Calculated properties

Within r2SCAN, the H-decorated V_O near the interface between the (100) face of orthorhombic Hf₀.₅Zr₀.₅O₂ and amorphous SiO₂ (1.8 Å into the orthorhombic Hf0.5Zr0.5O2 from interface 1) (remark: one site in one model; shallow levels aren't counted; the passivant doesn't stay bonded at the defect; a nearby site is lower; a lower state of another sort isn't counted; includes a wider rearrangement of the stack; its depth differs with its charge) is found to have a stable charge q for EF at the VBM of orthorhombic Hf₀.₅Zr₀.₅O₂ of 3 e and a lowest-energy charge state with the Fermi level at the conduction-band minimum of orthorhombic Hf₀.₅Zr₀.₅O₂ of -1 e.
Within HSE06, an O-vacancy defect near the Hf₀.₅Zr₀.₅O₂(100) (orthorhombic)/Al₂O₃ (amorphous) interface (1.0 Å into the amorphous Al2O3 from interface 2, at a site bonded to 2 Al + 1 Zr) (remark: one site in one model; shallow levels aren't counted; a lower structure may be missing) is found to have a stable charge q for EF at the VBM of orthorhombic Hf₀.₅Zr₀.₅O₂ of 2 e and a lowest-energy charge state with the Fermi level at the conduction-band minimum of orthorhombic Hf₀.₅Zr₀.₅O₂ of 0.00 e.